Simulation summary

* TaPd4 (I4/m, #87), on the lattice of TaNi4: SOGGA11 density of states within about 0.2 eV of the Fermi energy 0.682 states/eV per atom
* MoSiO2 (P3m1, #156): optB88-vdW density of states within about 0.2 eV of the Fermi energy 0.316 states/eV per atom, Fermi velocity averaged over the Fermi surface 5.544 10⁵ m/s
* AlB2N3 (C2/m, #12), at 1 GPa: vdW-DF average volume per atom 10.7 Å3/atom
* Sn3HfS3Se5 (P3m1, #156), -2% biaxial strain in the (0001) plane: r2SCAN+rVV10 ε⊥ (normal to the (0001) plane) 1.391 %